Simulation summary

Formula	Space group	Case	Method	Result
Pt3Fe2(100) surface	No. 43	6.9 Å thick film	HSEsol	workfunction 5.1 eV
Hf6NO	No. 163	Zr incorporated on the Hf sublattice (Zr_Hf), with 2.78% zirconium	DFT (r2SCAN)	lattice parameter along the a axis 5.565 angstrom; lattice constant c 10.30 angstrom; mean dopant-site bond length (CN = 2) 2.264 angstrom; ΔV/V (per-atom volumes) 0.129 %